Task: estimate the r2SCAN result for Sb at the Σ13 (510) symmetric tilt grain boundary about [001] in bcc Mo (solute coverage of one atom per 0.76 nm²) (remark: only its sign was checked against measurements).
Answer: Rice-Wang embrittlement energy per solute atom, signed negative for embrittlers and positive for cohesion enhancers, solute not redistributed after cleavage -2.07 eV and W_sep(segregated) − W_sep(clean), as-cleaved solute position -0.44 J/m²

Task: estimate the HSE06 result for the Auᵢ defect in HZO (HfZrO₄) (Cmmm).
Answer: Au–O nearest-neighbour bond length for charge +5 1.96 Å, Au–O nearest-neighbour bond length for charge +3 1.96 Å, Au–O nearest-neighbour bond length for charge +1 2.00 Å and Au–O nearest-neighbour bond length for charge -1 2.34 Å

Task: estimate the HSE06 on r2SCAN geometries result for an O atom (bonded to 1 In, 1 Ga and 2 Zn at 1.94 to 2.22 Å) in amorphous In-Ga-Zn-O (In:Ga:Zn = 1:4:1) (pristine structure from quench run 5) (remark: such values missed their lab check; a learned potential made the glass; the sign means little, as η is near 1).
Answer: C_Q (e²qQ/h) of ¹⁷O 2.53 MHz

Q: What does LAK on r2SCAN geometries give for a Ga atom (bonded to 5 O; 3.81 Å from the defect) at an O vacancy with one H 2.2 Å away (charge -1; as H on metal; the missing O was bonded to 4 In; the metals nearest to the vacant site are In at 1.8 Å, In at 2.0 Å, In at 2.4 Å, In at 2.6 Å and In at 3.7 Å) in amorphous In-Ga-Zn-O (In:Ga:Zn = 3:1:1) (remark: such values missed their lab check; a learned potential made the glass; it may ionize in a larger cell; metals trap two of the electrons, and in HSE06 such forms are almost never as stable as charge +1)?
A: The ⁷¹Ga C_Q is -16.4 MHz.

Task: estimate the r2SCAN result for the V_O–Ti_Ga complex in monoclinic gallium oxide (mean bond lengths 2.00 Å to the 6 O neighbours of the Ga site and 2.01 Å to the 4 Ga neighbours of the O site, net magnetization 1 μB at charge +2 and 0 μB at charge +1, metastable configuration of charge +1) (remark: one charge is never the lowest (negative U); it has rearranged away from the named sites; the pair isn't bound at some charges; one vibration describes it poorly; from an extrapolated curve; such barriers missed their lab check, and real ones can be far lower).
Answer: ΔEb for electron capture, q = +2 (classical, from potential energy curves along the configuration coordinate) 0.44 eV

Q: What does r2SCAN+rVV10 give for the reaction O-H* + Si(OMe)4 → O-Si(OMe)3* + MeOH (first ligand exchange) on α-cristobalite SiO2(101) with 4.9 single silanols per nm² (1.63 nm² cell)?
A: The ZPE contribution to Ea (from the adsorbed state) is -0.13 eV, the zero-point energy correction to the transition-state energy relative to the separated reactants is -0.12 eV, the vibrational zero-point contribution to the adsorption energy ΔE_ads in the pre-reaction complex is 0.02 eV and the ΔE_ZPE of reaction, separated products minus separated reactants is -0.03 eV.

Task: estimate the r2SCAN result for a single interstitial Ga atom in a-TiN (inserted into the largest voids, then relaxed, average over sites) (remark: not checked against measurements; a learned potential made the glass; an estimate, as the glass settled further at some sites; the glass settled further at some sites).
Answer: formation energy in the Ga-rich limit (bulk Ga reference) 1.50 eV

Task: estimate the HSE06 result for the V_O–Y_Al complex in alpha-alumina (charge -1, spin 1/2, about C1 symmetry, nucleus: O with 4 Al at 1.83 to 1.98 Å, 3.15 Å from the atom with the most spin).
Answer: atomic p spin population ρp (PAW sphere) 0.016 electrons

Task: estimate the RPBE-D3(0) on r2SCAN+rVV10 geometries result for free-standing graphene with a Stone-Wales defect and one H atom (in its as-landed position) (remark: the spin state depends on the k-mesh).
Answer: net magnetic moment 0.00 μB

Q: What does HSE06 on r2SCAN geometries give for an O atom (bonded to 3 Ga; 2.62 Å from the defect) at interstitial H (charge +1; as a hydroxyl; nearest metals Ga at 2.5 Å, In at 2.6 Å, Ga at 2.6 Å, In at 2.6 Å and Ga at 2.7 Å) in amorphous In-Ga-O with In:Ga = 1:5 (remark: such values missed their lab check; a learned potential made the glass)?
A: The C_Q (e²qQ/h) of ¹⁷O is 5.60 MHz.

Q: What does DD-r2SCAN give for the V_Ga–Al_Ga complex in monoclinic IGZO (InGaZnO₄) (P2/m) (cation-ordered structure, total magnetic moment 1 μB for q = 0 and 0 μB for q = -1) (remark: one charge is never the lowest (negative U))?
A: The ΔQ (0/-1) is 4.25 amu^½ Å and the maximum ionic displacement between the 0 and -1 charge states is 0.36 Å.

Q: What does harmonic transition-state theory on rev-vdW-DF2 give for the reaction Rh(MeCp)(chd)* → Rh(chd)* + (MeCp)* on Rh(111) precovered with 5.7 NH per nm² (1.57 nm² cell, chd: 1,3-cyclohexadiene) (remark: this method missed its lab check on clean surfaces' barriers; the barrier may be far too high, as the path may not begin at the reactant's lowest pose; DFT didn't follow the whole path; may be too fast, as any rise to the separated fragments isn't counted)?
A: The 200 °C forward rate constant, log10(k/s⁻¹) is -3.9, the 300 °C forward rate constant, log10(k/s⁻¹) is -1.1, the 400 °C forward rate constant, log10(k/s⁻¹) is 0.8 and the log10(reaction probability per collision from the gas) at 300 °C, site blocking by the layer ignored is -11.6.

Task: estimate the r2SCAN+rVV10 on rescaled r2SCAN geometries result for interstitial Br in Pd (Fm-3m) (under 1 bar each of HBr and H2, if no compound forms) (remark: not checked against measurements; run without spin, though r2SCAN would give the crystal moments; the small cell strains the interstitial, raising its energy).
Answer: base-10 logarithm of the solid solubility of bromine at 100 °C in atoms per matrix atom -65.8, base-10 logarithm of the solid solubility of bromine at 400 °C in atoms per matrix atom -38.9 and base-10 logarithm of the solid solubility of bromine at 800 °C in atoms per matrix atom -26.4

Task: estimate the HSE06 on r2SCAN geometries result for InGaZnO4 (R3m) with Sn on 25% of the Zn sites (3.1×10²¹ cm⁻³) (crystal with Ga and Zn in separate layers, periodic array of neutral dopants, at the undoped r2SCAN lattice, site symmetry m, no spin-orbit coupling) (remark: not checked against measurements; the host is distorted throughout the cell; another form is close in energy, and other methods may prefer it; one dopant per cell can't show mixed charge states).
Answer: number of free carriers per dopant atom in the host bands 0.00

Task: estimate the HSE06 result for Ga on Zr's site in monoclinic ZrO2 (P21/c) (charge 0, spin 1/2, about C1 symmetry, nucleus: O with 1 Ga at 2.03 Å and 2 Zr at 2.03 to 2.05 Å, 2.71 Å from the atom with the most spin) (remark: a lower, rearranged state exists).
Answer: ¹⁷O isotropic hyperfine coupling constant -2.36 MHz, ¹⁷O anisotropic HFCC A_aniso (A∥ = A_iso + 2A_aniso) -3.71 MHz, ¹⁷O NQCC -0.98 MHz, η_EFG 0.39, Voronoi atomic spin population ρ 0.018 electrons and atomic p spin population ρp (PAW sphere) 0.017 electrons

Task: estimate the r2SCAN result for an O vacancy near the interface of SiO2 on Si(001) (model 3) (2.0 Å into the amorphous SiO2 from interface 1, total charge +1, reaction: among the atoms of Si-H-Si, a step that breaks Si-H and forms Si-Si and O-H) (remark: one path at one site in one model; a more direct path may be much lower; not checked against measurements).
Answer: forward reaction barrier 2.71 eV